First-principles data

5-atom silver nucleus on α-cristobalite SiO2(101) bearing 4.9 single (non-geminal) silanols per nm², non-reacted adsorption configuration
functional: r2SCAN+rVV10
remark: this method missed its lab check; the flat form isn't level
energy of the heaped or upright form less the flat-lying form: 0.00 eV

isolated neutral B–Mn atom pair, lowest-energy state found, μ > 0 for Mn(δ+) polarity
functional: scalar-relativistic r2SCAN
net electric dipole at a pair distance of 0.1 Å: 2.91 D
net electric dipole at a pair distance of 0.125 Å: 2.96 D
net electric dipole at a pair distance of 0.15 Å: 2.90 D
net electric dipole at a pair distance of 0.2 Å: 2.70 D
net electric dipole at a pair distance of 0.25 Å: 2.50 D
net electric dipole at a pair distance of 0.3 Å: 2.26 D

lone molybdenum adatom on suspended monolayer 1H-TaS2 with a tantalum monovacancy
functional: r2SCAN+rVV10 on rev-vdW-DF2 geometries
remark: this method missed its lab check; noisy, as this method makes the sheet falsely magnetic
binding energy at the most stable site, relative to the free atom (positive = bound): 11.17 eV
most favourable site energy, adatom on the perfect sheet taken as zero: -7.36 eV

isolated neutral Si–Mn atom pair, unrestricted formalism, lowest electronic state obtained
functional: scalar-relativistic r2SCAN
remark: spin-contaminated, so the true ground state's may differ
N↑ − N↓ at 1.1 Å separation: 1
N↑ − N↓ at 1.2 Å separation: 1
N↑ − N↓ at 1.6 Å separation: 3
N↑ − N↓ at 1.8 Å separation: 3
N↑ − N↓ at 2 Å separation: 3

perovskite-type SrTiO3 co-doped on the Ti sublattice with 1 Al and 1 Ta per 4 formula units, lowest-energy configuration found, zero stress, space group P4/m, pseudocubic axes with a ≤ b ≤ c
functional: DFT-PBEsol
remark: not checked against measurements
lattice constant a: 3.870 Å
unit cell parameter b: 3.870 Å
c: 3.916 Å
volume per formula unit: 58.66 Å3
average inter-octahedral bond angle at the shared anions: 172.0 deg

3C-SiC (space group F-43m) with 1.56% of the C atoms replaced by As (7.6×10²⁰ cm⁻³), periodic neutral impurities, r2SCAN lattice of the undoped host, spin-orbit coupling neglected
functional: HSE06 on r2SCAN geometries
remark: not checked against measurements
EF − EC (undoped host with the same number of electrons in jellium): 0.436 eV

O2 on p(2×2)-O/Ru(0001), 0.25 ML O in hcp hollows, adsorbed as the whole molecule, 0.99 per square nanometre
functional: r2SCAN+rVV10
remark: at best metastable, as a reacted form is lower in r2SCAN+rVV10
shortest bond from adsorbate O to surface Ru: 1.97 Å
largest Δd(O-O) on adsorption: 0.236 Å

GaAl7N8 in Cm, monoclinic, point defect B_N, ordered alloy, site 4b, coordination 3 Al + 1 Ga, mean host bond length 1.90 Å
functional: DD-RSH-CAM
remark: this charge state isn't settled
shortest B–N separation, defect charge +4: 1.49 Å
B off-site displacement, q = +4: 2.50 Å
shortest B–N separation, defect charge +3: 1.51 Å
B off-site displacement, q = +3: 1.84 Å
shortest B–Ga separation, defect charge +1: 2.11 Å
B off-site displacement, q = +1: 0.03 Å